Computed values

(11-20) TiCo2P2 surface (P-3m1), 5.4-Å-thick slab / r²SCAN / work function: 4.54 eV
(10-10) BaIrO3 surface (P63mc), 9.9-Å-thick slab / optB88-vdW / work function: 2.64 eV
(100) CaPdBi surface (Pnma), 3.7-Å-thick slab / PBEsol / work function: 3.50 eV
(110) Sc2PtPd surface (Fm-3m), 9.2-Å-thick slab / PBEsol / work function: 3.67 eV
SrIrGe3 (I4mm), (100) surface, 8.9 Å film / PBEsol / work function: 3.98 eV
MnSnSe4, sheet / r²SCAN / work function: 5.89 eV
Ca2Au2Al, (100) film, around 15 Å in thickness, indices relative to the ordered structure's axes, outermost Au exchanged for Ag / HSE06 / work function: 2.81 eV
Mg3RuPd2Sn3 (P-62m), (10-10) surface, 19.7 Å film / HISS / work function: 4.39 eV
(100) V5Ir surface (Cmmm), 8.5-Å-thick slab / HSE06 / work function: 4.93 eV
Ta4WSe10, bismuth incorporated on the tantalum sublattice (site 4 of 4) in a sheet, 1-in-8 replacement / r²SCAN / work function: 5.51 eV
Sr2Pt2In (C2/c), (100) surface, 19.9 Å film / vdW-DF3-opt2 / work function: 3.10 eV
(10-10) Sc3IrRh2Sn3 surface (P-62m), 19.2-Å-thick slab / rev-vdW-DF2 / work function: 4.23 eV
(100) Ta2RuPt surface (I4/mmm), 4.0-Å-thick slab / r2SCAN+D3(BJ)-ATM+SOC / work function: 4.38 eV
Ag2SnSe3, (010) film, ~13 Å thick ({110} of the parent cubic lattice), outermost Se replaced by S / PBEsol / work function: 5.10 eV
(110) Ag4CuIn surface (P4/mmm), 4.2-Å-thick slab / optPBE-vdW / work function: 4.54 eV
Rh2O3(II), (010) face, 7.7-Å-thick slab / PBEsol / work function: 5.58 eV
(010) Hf5Zn surface (Cmmm), 19.4-Å-thick slab / HSE06 / work function: 3.59 eV
(110) NbWMo2 surface (F-43m), 4.5-Å-thick slab / r2SCAN+SOC / work function: 4.39 eV
(10-10) La3NiIn3Ge2 surface (P-62m), 19.4-Å-thick slab / r²SCAN / work function: 2.87 eV
ZrPt2Se4Te2 (Cm), sheet, number of layers: 2 / optB88-vdW (remark: doubtful) / work function: 4.93 eV
LuCoH3 (Cmcm), (100) surface, 5.3 Å film / HSE06 (remark: doubtful) / work function: 2.61 eV
(11-20) B4P2AsSb surface (R3m), 5.1-Å-thick slab / r²SCAN / work function: 5.47 eV
(11-20) Sc4GaAlN2 surface (P-6m2), 4.8-Å-thick slab / PBEsol / work function: 3.22 eV
Cr5Ir (P4/mmm), (110) surface, 8.0 Å film / r²SCAN (remark: doubtful) / work function: 4.96 eV
(001) AgAsS surface (Pnma), 8.9-Å-thick slab / HLE17 / work function: 5.90 eV
(110) VW8 surface (I4/mmm), 19.9-Å-thick slab / BEEF-vdW / work function: 4.99 eV
(110) InSn2Se4 surface (I-42d), 3.5-Å-thick slab / r²SCAN (remark: doubtful) / work function: 5.14 eV
Ge2PtSe2Te2, Sb substituting for Ge in a sheet, 1 in 10 / PBEsol (remark: doubtful) / work function: 4.82 eV
TiNbGe (P4/nmm), (101) surface, 9.7 Å film / HSE06 / work function: 3.14 eV
(010) FeCo5 surface (Cmmm), 21.0-Å-thick slab / HISS / work function: 4.12 eV
Sc5In2Al (I4/mmm), (100) surface, 6.7 Å film / PBEsol / work function: 3.56 eV
(010) ordered CaGa1.5Al0.5 surface (Cm), 4.5-Å-thick slab / LDA / work function: 3.80 eV